First-principles data

We ran PBE+D3(BJ) on ordered Sn0.75Ge0.25S1.75Se0.25 (P3m1) and found that its energy of mixing from Sn4S7Se and Ge4S7Se in the P3m1 structure is 22.61 meV/atom.